{"compound": "MnTi2O6", "space_group": "P42/mnm", "system": "element: Mn", "method": "PBEsol+U+V", "average linear-response Hubbard U [eV]": 7.76, "mean extended Hubbard parameter V for metal–ligand pairs (linear response) [eV]": 1.43, "d-projected weight at the valence-band maximum (VBM) within PBEsol+U+V [%]": 1}